alpha-Al2O3 (space group #167), point defect Hf_Al, q = -1, defect density 1×10²⁰ cm⁻³, without phonon-carrier scattering, orientational average by r2SCAN + T-matrix and Boltzmann transport (remark: this method missed its lab check on dopants that give free carriers; may not be converged in the phonon mesh) => LTC at room temperature with the defect modelled solely by its mass difference ΔM 28.0 W/m-K
zinc-blende SiGe, point defect Co_i, an ordered alloy, charge +1, spin 1, about Td symmetry, nucleus: Ge with 4 Si at 2.40 Å, 4.86 Å from the atom with the most spin, mean of 4 alike by r2SCAN on HSE06 geometries => Voronoi atomic spin population ρ -0.002 electrons
VSi2 (space group #180), point defect B_i, energetically preferred site, B with 4 Si and 4 V neighbors by r²SCAN => partial charge on boron from Bader analysis -2.44 e, B Bader volume 12.8 Å^3
gaseous Si(SiH3)3, name: tris(silyl)silicon by binary-encounter-Bethe (BEB) theory on G0W0 levels//ωB97X-D3(BJ) (remark: this method missed its lab check) => peak electron-impact total ionization cross section (TICS) 18.4 Å²
NbOI2-type monolayer of NbOFCl (F above, Cl below), in a form with the cell's two metals shifted opposite ways, on its own relaxed lattice by r2SCAN+rVV10 (remark: not checked against measurements) => energy relative to the polar phase -4.83 meV per 8-atom cell
the aqueous equilibrium [Sn(C2H4NO2)(OH)3(H2O)] ⇌ [Sn(C2H4NO2)(OH)4]⁻ + H⁺, ligand, in any protonation state: glycinate by DLPNO-CCSD(T)/CBS//B3LYP-D4 plus ωB97M-V/SMD solvation with no outer waters and a literature proton hydration energy (remark: the same calculation in ωB97M-V/SMD missed its lab check; the method's mean absolute error on like measurements is 4.4 log units) => acid dissociation exponent at 25 °C 5.6
Mo((CH3)3CN)(N(CH3)2) adsorbed on Mo/Si-terminated tetragonal MoSi2(110) by rev-vdW-DF2 => minimum adsorbate–surface Mo–Si distance 2.36 Å, shortest bond from adsorbate Mo to surface Mo 2.88 Å, minimum adsorbate–surface N–Mo distance 2.03 Å, longest C-C bond length in the adsorbate 1.54 Å, maximum Mo–N bond distance in the adsorbate 2.17 Å, maximum C–N bond distance in the adsorbate 1.48 Å
amorphous phase of In-Ga-Zn-O with 1:3:2 cation stoichiometry, Ga atom (bonded to 4 O at 1.81 to 1.87 Å) (the lower in coupling of 2 such), no defects, quench #8 by r²SCAN (remark: such values missed their lab check; a learned potential made the glass) => ⁷¹Ga quadrupolar coupling constant C_Q -14.5 MHz, electric-field-gradient (EFG) asymmetry η 0.50
abstraction reaction CH3 + Sn(N(CH3)2)4 → Sn(CH3NCH2)(N(CH3)2)3 + CH4 (gas phase) by ωB97M-V//ωB97X-D3(BJ) => Eckart tunneling coefficient of the highest-lying transition state at 100 °C 4.2, Eckart tunneling coefficient of the highest-lying transition state at 200 °C 2.4, Eckart tunneling coefficient of the highest-lying transition state at 300 °C 1.8, Eckart tunneling coefficient of the highest-lying transition state at 400 °C 1.5
Ge(111)-H surface, reaction GeH4(g) + H* → GeH3* + H2(g) (exchange with a surface group; the molecule's Ge atom gives one of its own H atoms to the leaving group, and takes the surface's) at a surface Ge atom, surface supercell of 1.25 nm² by transition-state theory on HSE06-D3(BJ)//r2SCAN+rVV10 (remark: not checked against measurements) => log10 of the rate in s⁻¹ per unoccupied site for gas-phase reactant at 1 Torr crossing the barrier at 300 °C -11.8, log10 of the rate in s⁻¹ per unoccupied site for gas-phase reactant at 1 Torr crossing the barrier at 400 °C -9.2, log10 of the rate in s⁻¹ per unoccupied site for gas-phase reactant at 1 Torr crossing the barrier at 500 °C -7.3, log10 k (s⁻¹) for barrier crossing from the adsorbed state, 300 °C -4.7, log10 k (s⁻¹) for barrier crossing from the adsorbed state, 400 °C -2.0
HfO2/SiO2 on Si(001), O vacancy (charge +2; 0.9 Å into the amorphous SiO2 from the SiO2/HfO2 interface nearest the channel's upper face; nearest its centre are O at 2.4 Å, O at 2.4 Å and Si at 2.9 Å) in a stack by PBEsol on HSE06 geometries (remark: atoms' shifts narrowly missed their lab check; one small model of the interface; includes a wider rearrangement of the stack; atoms move off their sites; a lower structure may be missing) => initial-state O 1s core-level shift (CLS) in binding energy due to the defect for a single atom at 2.4 Å from its centre (lower in value of 2 inequivalent sites there) 0.41 eV, change in O 1s binding energy on introducing the defect (initial-state model, single atom, higher in value of 2 kinds of site 2.4 Å from the defect centre) 0.60 eV, change in initial-state Si 2p binding energy caused by the defect at one atom 2.9 Å from its centre 0.44 eV, initial-state O 1s core-level shift (CLS) in binding energy due to the defect for a single atom at 2.9 Å from its centre (lower in value of 2 inequivalent sites there) 0.28 eV, change in O 1s binding energy on introducing the defect (initial-state model, single atom, higher in value of 2 kinds of site 2.9 Å from the defect centre) 0.36 eV, change in initial-state O 1s binding energy caused by the defect at one atom 3.0 Å from its centre 0.24 eV
amorphous In-Ga-Zn oxide (In:Ga:Zn = 10:1:1), In atom (bonded to 6 O at 2.14 to 2.28 Å), defect-free, quenched sample 7 by r²SCAN (remark: such values missed their lab check, which had only other elements; a learned potential made the glass) => C_Q (e²qQ/h) of ¹¹⁵In 166 MHz, electric-field-gradient (EFG) asymmetry η 0.53
RuO4 adsorbed on fluorinated anatase TiO2(101), with 5.2 terminal F and 5.2 bridging F per nm², coverage 0.86 × 10¹⁴ cm⁻², molecular state by r2SCAN+rVV10 => q_ads (Bader, net) 0.01 e, vacuum-level change caused by the adsorbate -0.04 eV
Hf(CH2)(CH3) on Si-terminated HfSi(210) (b < c < a setting) by optB88-vdW//rev-vdW-DF2 (remark: the same calculation in rev-vdW-DF2 missed its lab check) => formation energy (reference species: Hf(s), CH4(g), H2(g)) 1.07 eV
monoclinic HfO2 (space group #14), (Si_Hf + Sc_Hf) complex, charge -2, spin 1/2, about C1 symmetry, nucleus: O with 1 Si at 1.68 Å, 1 Hf at 2.09 Å and 1 Sc at 2.15 Å, 1.68 Å from the atom with the most spin by HSE06 => PAW-sphere p spin population of the atom 0.037 electrons
a-Ga-Zn-O (cation ratio Ga:Zn = 1:1), O atom (neighbours Ga at 1.80 Å (which has 4 O), Zn at 1.91 Å (4 O), Zn at 1.91 Å (4 O); 3.32 Å from the defect) at an O vacancy (charge +2; the missing O was bonded to 1 Ga and 2 Zn; nearest metals Zn at 2.5 Å, Zn at 2.5 Å, Ga at 2.8 Å, Ga at 3.1 Å and Ga at 3.4 Å) by r²SCAN (remark: not checked against measurements; a learned potential made the glass; includes a lasting rearrangement of the glass; without the cell's charged background, about 0.2 eV higher per unit of positive charge; with the core hole its sign may differ) => initial-state O 1s core-level shift (CLS) from the mean O binding energy in the defect-free film -0.39 eV, initial-state contribution to the O 1s binding energy shift, referenced to the same atom with no defect present -0.86 eV
MgF2(110) surface, reaction Mg* + 2 F* + CF3COOH(g) → Mg vacancy + MgF(CF3COO)(g) + HF(g) at a top Mg atom (originally bonded to 5 F), cell area 1.58 nm² by r2SCAN+rVV10 (remark: this method missed its lab check on which materials etch) => total reaction energy per atom removed 5.75 eV
LiF(100) surface, ligand transfer F* + HI → I* + HF, which hands I to a top Li atom (originally bonded to 5 F), cell area 1.18 nm² by HSE06-D3(BJ)//r2SCAN+rVV10 (remark: r2SCAN+rVV10 missed its lab check on barriers; no saddle was found; the ligand ends on another atom) => activation barrier relative to the adsorbed state 0.50 eV
wurtzite ZnO (space group P63mc), Ce on Zn's site, charge +2, no free-carrier scattering, 1e20 defects/cm³, 300 K, relaxation-time approximation by r2SCAN + T-matrix and Boltzmann transport (remark: this method missed its lab check on dopants that give free carriers; the defect's scattering is probably a little low) => 50% accumulation frequency of the lattice thermal conductivity 2.6 THz, phonon mean free path ℓ at which the normalised accumulated κ is 50% 29 nm
gas-phase oxidative addition CuCp + CH3OH → CuH(CH3O)Cp by ωB97M-V//ωB97X-D3(BJ) (remark: this method missed its lab check on activation energies) => activation enthalpy at 298 K relative to the separated reactants on the singlet surface 94.6 kJ/mol
Hf0.5Zr0.5O2 in the antipolar orthorhombic phase, space group Pbca (No. 61), lattice-matched to the polar phase's (011) plane under -2% biaxial strain, own minimum-energy orientation, cation disorder from a single Hf16Zr16O64 SQS by HSE06 on r2SCAN+rVV10 geometries (remark: not checked against measurements) => calculated band gap 5.7 eV
4H polytype SiC(11-20), adsorbed H coverage 14.9 nm⁻² on the initially clean surface, cell area 1.07 nm² by r2SCAN+rVV10 (remark: this method missed its lab check on level shifts) => E_VBM − E_vac for the upper half of the slab -5.48 eV, lowest unoccupied state in the upper half of the slab, referenced to the vacuum level -2.12 eV
interstitial W atom in porous organosilicate glass (SiCOH) with two methyls per three Si atoms, average of the lowest-energy sites of the cells by r2SCAN+rVV10 on r2SCAN geometries (remark: not checked against measurements; the glass is a bond-switching model) => (+/2+) charge transition level above the VBM 1.35 eV, (0/+) charge transition level above the VBM 2.63 eV
HfZrO4 (space group #7), (W_Hf + F_O) complex, polar orthorhombic phase, Hf and Zr in alternate (001) planes, charge -1, spin 1, on the O site with 2 Hf and 1 Zr at a mean 2.11 Å, about C1 symmetry, nucleus: Hf with 7 O at 2.06 to 2.21 Å, 3.18 Å from the atom with the most spin by HSE06 => Voronoi atomic spin population ρ 0.030 electrons, integrated d spin density inside the atomic PAW sphere 0.024 electrons